According to MACE-MPA-0 (machine-learned potential), W2Cr3Fe in Amm2 has a volume per atom of 13.2 Å^3/atom.

At the r²SCAN+SOC level, orthorhombic Zr₃N₄ in Pnma, #62 (remark: doubtful: it includes the strain energy of another functional's geometry) shows a ΔEf of -1.81 eV per atom.

According to SevenNet-l3i5 (machine-learned potential), tetragonal Co₂CaSiGe in I4mm, #107 has a G_Hill of 46.92 GPa, a polycrystalline Young's modulus (Hill) of 121.8 GPa, an elastic tensor component C11 of 166.5 GPa, an elastic tensor component C12 of 64.20 GPa, an elastic tensor component C13 of 77.50 GPa and an elastic tensor component C33 of 134.9 GPa.

According to r2SCAN, orthorhombic AuLaSrSTe₂ in Cmcm, #63 (ε_biax = +1.6% in the (001) plane) has an a-axis lattice constant of 4.486 Å, a b-axis length of 14.89 Å, a lattice constant c of 10.81 Å, a volumetric mass density of 6.536 g/cm3, an average nearest-neighbor distance ⟨dNN⟩ of 2.824 Å and a minimum distance from Au to its nearest neighbors of 2.678 Å.

According to SG4, rhombohedral La₂AsTe in R-3m, #166 has a ΔEf of -1.63 eV per atom.

At the PBEsol level, tetragonal Al₂SbBi in I-42d, #122 shows a G_Hill of 25.79 GPa, a polycrystalline Young's modulus (Hill) of 65.68 GPa, an elastic tensor component C11 of 71.88 GPa, an elastic tensor component C12 of 36.40 GPa and an elastic tensor component C13 of 36.61 GPa.

According to PBEsol, orthorhombic Pd₂V in Immm, #71 (uniaxial [001] strain of -1.6%) has a lowest optical-branch frequency at the BZ center (negative for an imaginary mode) of 140.6 cm^-1.

According to G0W0+BSE, ZrTiGe2O8 in Immm has a n(589 nm) with excitonic effects of 2.237.

At the HSE06 level, cubic Zn₃Ge in Pm-3m, #221 shows a volume per atom of 16.3 Å^3/atom.

At the PBEsol level, monoclinic In₂CaS₃O in Cm, #8 shows a θD from the mean sound velocity of 323.1 K.

At the r2SCAN level, trigonal Sn₂GeSi₅ in P3m1, #156 (ε_biax = -1.6% in the (0001) plane) shows an out-of-plane strain ε⊥ for the (0001) orientation of 0.553 %.

According to PET-MAD-S 1.6 (machine-learned potential), trigonal Th₂NAsO in P3m1, #156 (ε_biax = +1% in the (0001) plane) has a ΔE vs. the undeformed cell of 2.472 meV per atom and a direction-averaged in-plane stress σip (positive for tension) of 1.968 GPa.

At the PBEsol level, orthorhombic InMgZr₂ in Cmmm, #65 shows a resistivity ρ at 300 K of 20.2 μΩ·cm.

At the AK13 level, elpasolite YNaCs₂F₆ shows a computed lowest direct band-gap energy E_dir of 9.201 eV.

At the PBEsol level, Na2Al2Po3Te in Fmm2 shows a frequency of the highest optical mode at Γ in the computed cell of 308.6 cm^-1 and a formation energy referenced to the I4/mcm phases of NaAlPo₂ and NaAlTe₂ of 2.338 meV per atom.

Experimentally, unstrained TaB2 (P6/mmm) has a band gap of 0 eV (metallic, no gap). At the HSE06 level, hexagonal TaB₂ (uniaxial [11-20] strain of -1%) shows a computed energy gap of 0.00 eV.